Simulation summary

crystal, symmetry, case, theory, remark, result
the gas-phase dissociative electron attachment e⁻ + SnMe3(OH) → SnMe3⁻ + OH, -, -, r²SCAN-D4//ωB97X-D3(BJ), not checked against measurements, thermochemical onset at 0 K 2.42 eV
HfBr4 on hydroxylated monoclinic HfO2(-111) with 2.3 terminal and 2.3 bridging OH per nm², -, "coverage 0.76 per nm², reacted: split into HfBr3 (on Hf and O) and Br (on Hf), 1 Br-Hf bond opened", ωB97M-V//r²SCAN+rVV10, not checked against measurements; other products may be lower, E_ads for reactive adsorption from the gas phase (negative if exothermic) -3.47 eV
ZrCo2Si2, I4/mmm, -, r²SCAN + Boltzmann transport, this method missed its lab check, "a-axis phonon-limited resistivity at 673 K 44.2 micro-ohm cm; ρ_c(673 K), phonon-limited 18.6 micro-ohm cm; direction-averaged phonon-limited resistivity at 673 K 30.3 micro-ohm cm"
monoclinic (P21/c) ZrO2 with Sn on 3.12% of the cation sites and uncompensated vacancies on 3.12% of the O sites, -, "stress-free, one quasi-random Zr31SnO62 cell", r²SCAN+rVV10, not checked against measurements, "bulk modulus (Voigt–Reuss–Hill average) 185 GPa; Hill average of the shear modulus, μ_H 87 GPa"
ZnInGaO4, R3m, sodium incorporated on the indium sublattice (NaIn), DD-RSH-CAM, -, zero-phonon line energy E_ZPL for capture of an electron by the defect with charge -1 2.12 eV; Franck-Condon shift d_FC for capture of an electron by a center of charge -1 1.29 eV; average phonon energy for electron capture in charge state -1 43 meV; Huang–Rhys factor (lower bound) for electron capture in the -1 charge state 30.1; classical CC-diagram barrier to nonradiative electron trapping by a defect of charge -1 0.13 eV; emission maximum assuming radiative electron capture by a center of charge -1 0.83 eV
CH3CH2CH3* on the Si-terminated hexagonal MoSi2(10-11) surface, -, -, r²SCAN+rVV10//rev-vdW-DF2, the same calculation in rev-vdW-DF2 missed its lab check on binding energies, "adsorption Gibbs free energy ΔG_ads(T, p) at T = 200 °C and p = 10 Pa, harmonic approximation 0.74 eV; adsorption Gibbs free energy ΔG_ads(T, p) at T = 300 °C and p = 10 Pa, harmonic approximation 0.95 eV; adsorption Gibbs free energy ΔG_ads(T, p) at T = 400 °C and p = 10 Pa, harmonic approximation 1.15 eV"
α-cristobalite SiO2(101) slab terminated with chlorine at 4.9 atoms/nm², -, "reaction BuSH → SBu* + H* (by S-H scission, opening one of the surface's Si-O bonds; BuSH = butanethiol), cell footprint 1.63 nm²", r²SCAN+rVV10, this method missed its lab check on barriers; a lower path may exist, reaction barrier from the adsorbed state 2.06 eV; TS energy relative to separated reactants 1.65 eV
beta-Ga2O3, C2/m, "F on O's site next to a vacancy of Ga, charge +1, spin 3/2, on the Ga site with 4 O at a mean 1.84 Å and the O site with 3 Ga at a mean 1.91 Å, about Cs symmetry, nucleus: F with 2 Ga at 1.96 Å, part of the defect, 3.06 Å from the atom with the most spin", r²SCAN on HSE06 geometries, the ground state is unsure, Voronoi atomic spin population ρ 0.003 electrons
Si(100) (2×1) reconstructed surface with every dimer atom capped by one H, -, "reaction SiHCl3 → SiHCl2* + Cl* (opening one of the surface's Si-Si bonds), cell footprint 1.18 nm²", rev-vdW-DF2//r²SCAN+rVV10, r2SCAN+rVV10 missed its lab check on barriers; a lower path may exist, reaction barrier from the adsorbed state 2.27 eV; TS energy relative to separated reactants 1.97 eV
amorphous In-Zn oxide (In:Zn = 1:1), -, "O atom (bonded to 3 In and 1 Zn; 3.65 Å from the defect) at an O vacancy (charge +2; the missing O was bonded to 4 In; nearest metals In at 2.1 Å, In at 2.3 Å, In at 2.6 Å, In at 2.7 Å and Zn at 3.0 Å)", r2SCAN meta-GGA, "not checked against measurements; a learned potential made the glass; includes a lasting rearrangement of the glass; without the cell's charged background, about 0.2 eV higher per unit of positive charge; with the core hole its sign may differ", "initial-state contribution to the O 1s binding energy shift from the average over O atoms in the defect-free film 0.13 eV; O 1s binding energy shift in the initial-state approximation, relative to the same atom without the defect 0.07 eV"
Gd-doped polar orthorhombic HfO2 (Pca2₁) with Gd on 6.25% of cation sites and charge-compensating vacancies on 1.56% of O sites, -, "(111) epitaxial film, -3% biaxial strain, alloy modeled by one Hf30Gd2O63 SQS", r2SCAN meta-GGA, not checked against measurements, a-axis lattice constant 5.194 Å; b-axis lattice parameter 5.002 Å; c-axis lattice constant 5.061 Å
amorphous 10:1:1 indium-gallium-zinc oxide, -, "In atom (bonded to 5 O at 2.09 to 2.27 Å), defect-free, melt-quenched sample 2", LAK on r²SCAN geometries, "such values missed their lab check, which had only other elements; a learned potential made the glass", ¹¹⁵In quadrupolar coupling constant C_Q -122 MHz